Q: What does rev-vdW-DF2 give for the band of the symmetric Zr-C stretch of CH bonded to two C and Zr (mixed with the skeletal bend at Zr bonded to five C, two N and O; one mode per cell) at the reacting site after the step O-SiMe3* + ZrCp(NMe2)3 → O-Zr(C5H5)(NMe2)2* + SiMe3(NMe2) (earlier: SiMe3(NMe2) binds at O-H and loses NMe2 as HNMe2) on (101) surface of α-cristobalite SiO2 with 4.9 Q³ silanols/nm² (simulation cell of 1.6 nm²) (remark: the product may have lower forms)?
A: The average length of the stretching bonds is 2.523 angstrom.